MnHfS3O12 (R3c) / r2SCAN+U and HSE06 / largest longitudinal e 0.12 C/m² / largest longitudinal d 2.0 pC/N / largest shear d 4.0 pC/N / size of hydrostatic d 1.0 pC/N / largest longitudinal g 32.6 mV m/N / largest thickness coupling k2 0.3 %